Simulation summary

(11-20) NiFe surface (P-6m2), 8.6-Å-thick slab by DFT-PBEsol -> workfunction 4.39 eV
zinc-blende AlP (F-43m), (110) surface, 15.6 Å film by DFT-PBE -> ionization potential (IP) 5.72 eV